Computed values

- WC-type vanadium mononitride: PW91 (remark: doubtful) density of states within about 0.2 eV of the Fermi level 0.158 states/eV per atom